Co (cobalt metal) (P63/mmc), S_i, ferromagnetic, most stable site, S next to 7 Co, S taken from S2 gas
functional: PBEsol on rescaled RPBE geometries
remark: not checked against measurements
solution energy (without zero-point energy): 1.52 eV
solution energy (with zero-point energy from RPBE): 1.57 eV